{"formula": "bixbyite In2O3", "sg": "Ia-3", "case": "Hf on In's site next to interstitial O, charge 0, spin 1/2, on the In site with 6 O at a mean 2.19 Å, about C1 symmetry, nucleus: In with 6 O at 2.12 to 2.27 Å, 2.58 Å from the atom with the most spin", "xc": "DD-PBE0 on HSE06 geometries", "remark": "this charge is never the stable one; the isotropic part lacks core polarization", "Fermi contact hyperfine parameter a of ¹¹⁵In [MHz]": -82.1, "axial component of the ¹¹⁵In hyperfine tensor, (A∥ − a_iso)/2 [MHz]": 2.79}
{"formula": "zinc-blende InP", "sg": "F-43m", "case": "P–P complex (P_In–P_In), charge +1, spin 1/2, about C1 symmetry, nucleus: In with 4 P at 2.54 to 2.59 Å, 6.42 Å from the atom with the most spin", "xc": "PBEsol on HSE06 geometries", "remark": "this charge is never the stable one; the isotropic part lacks core polarization", "Fermi contact hyperfine parameter a of ¹¹⁵In [MHz]": 200, "axial component of the ¹¹⁵In hyperfine tensor, (A∥ − a_iso)/2 [MHz]": 7.93}